DD-PBE0 on HSE06 geometries gives interstitial F next to interstitial H in monoclinic ZrO2 (P21/c) (charge -1, spin 1/2, about C1 symmetry, nucleus: Zr with 7 O at 2.05 to 2.28 Å, 5.74 Å from the atom with the most spin) (remark: not checked against measurements; this charge is never the stable one) a C$_{Q}$(⁹¹Zr) of -22.9 MHz.